## TlFeO2 [P21]
HSE results
calculated direct band gap: 3.45 eV

## Ge2SiO6 [P4_2/mnm]
G0W0 with spin-orbit coupling results
calculated Eg: 5.7 eV